DFT results

| Compound | Space group | System | Method | Remark | Result |
|---|---|---|---|---|---|
| rhombohedral Sr₃B₂O₆ | #167 | Ge replacing B, site fraction 1/8 | r2SCAN+D3(BJ)-ATM | - | calculated width of the largest electronic gap close to EF 2.451 eV; calculated gap between the highest occupied and lowest unoccupied levels 1.297 eV |
| zinc metasilicate ilmenite | - | - | HISS | - | calculated bandgap energy 7.14 eV |
| rhombohedral Sr₂AsCl | #166 | - | PET-OMat-S (machine-learned potential) | without LO-TO splitting | highest-frequency Γ mode without LO–TO splitting 159 cm-1 |
| monoclinic In₃Se₂S₂ | #12 | (110) surface plane, 11.1 Å thick film | HSE | - | N(E) within ~0.2 eV of EF 0.227 states/eV per atom |
| tetragonal Zr₂PtPdCu₂In₂ | #115 | Ni replacing Cu (site 1 of 2), site fraction 1/8 | GGA-PBEsol | - | N(E) within ~0.4 eV of EF 0.452 states/eV per atom |
| tetragonal Sr₂AgSn₅ | #107 | - | HSE | - | N(E) within ~0.4 eV of EF 0.353 states/eV per atom |
| tetragonal TiNi₄ | #87 | (110) surface plane, 11.9 Å thick film | GGA-PBEsol | - | calculated bandgap energy 0.00 eV |
| tetragonal Ni₅InP | #123 | neutral In vacancy, 28-atom supercell, referenced to the pure elements | r2SCAN+rVV10 | - | formation energy E_f 3.36 eV |